Within rev-vdW-DF2, BiSeCl (space group Pnma) is found to have a hole effective mass mh* harmonically averaged over directions of 1.179 mₑ. Within r2SCAN, V3Ti (001) (space group Cmcm) (4.2 Å film) is found to have a vacuum work function of 3.8 eV. SnCo2Zr2 (100) (space group P4/mbm) (7.1 Å film) was studied in r2SCAN, where its N(E) within ~0.2 eV of EF equals 0.878 states/eV per atom. Within r2SCAN, SnRuMn2 (110) (space group F-43m) (6.4 Å film) (remark: doubtful: it includes the strain energy of another functional's geometry) is found to have a specific surface energy of 1.2 J/m^2. Within HSE06, RhRb2F6 (space group P-3m1) is found to have a calculated occupied-unoccupied gap of 2.260 eV and a maximum local spin moment of 0.693 μ_B. Within r2SCAN, Pt4V (110) (space group I4/m) (13.0 Å film) is found to have a mean distance to the closest neighbouring atom of 2.654 Å, a film thickness t from the outermost nuclear positions of 11.87 Å and a minimum nearest-neighbour distance of 2.597 Å. Within LDA, a neutral Ni vacancy defect (Vac_Ni) in ZnCuNiZr (space group F-43m) (32-atom cell) is found to have a N(E) within ~0.4 eV of EF of 0.696 states/eV per atom. Within MACE-MPA-0 (machine-learned potential), ZnCuPt2 (space group R-3m) is found to have a B0 of 182 GPa. Within PET-OMAD-S (machine-learned potential), BeRbCl3 (space group Cmc2_1) is found to have a cell volume per atom of 27 Å3/atom. Within r2SCAN, In3Ag8 (100) (space group C2/m) (4.5 Å film) is found to have a N(E) within ~0.2 eV of EF of 0.390 states/eV per atom. A thin film exposing the (11-20) face of HgGeS (about 9 Å thick, with Pb for the outermost Ge) was studied in HSE06, where its E_vac − E_CBM equals 3.4 eV. Sn2Au2CuAg (space group Cmme) was studied in LDA, where its calculated bandgap energy equals 0.0 eV.